## Ga2SiSe (#122)
r2SCAN meta-GGA results
mean electron mass: 0.19 electron masses

## MgCd2ZnSSe3 (#6)
r²SCAN+SOC results
mean electron mass: 0.15 electron masses

## ScY2LuO6 (P3m1)
r2SCAN meta-GGA results
mean electron mass: 1.25 electron masses

## RbCu3SSe (#156)
MS0 results
mean electron mass: 0.44 electron masses

## MgLa2ZrO6 (#148)
DFT-LDA results
remark: doubtful
mean electron mass: 1.40 electron masses

## Ba5Bi2O2 (#123)
HISS+SOC results
remark: doubtful: the gap is so narrow that the bands may be inverted
mean electron mass: 0.15 electron masses

## ScAl4Sb5 (I-4)
HLE17 results
remark: doubtful
mean electron mass: 0.94 electron masses

## CaTeF6 (#225)
GGA-PBEsol results
mean electron mass: 1.12 electron masses